Simulation summary

compound, symmetry, method, remark, formation energy per atom [eV/atom]
TiAg2Br6, R-3, r2SCAN+rVV10, -, -1.12
CdLa2O4, Cmce, SevenNet-0 (machine-learned potential), -, -2.65
AlCuPt2, P4/mmm, r2SCAN+D3(BJ)-ATM, -, -0.75
Au2La3, I4/mmm, SevenNet-l3i5 (machine-learned potential), doubtful: it relaxed to a cell whose proportions differ from the given one's by over 8%, -0.67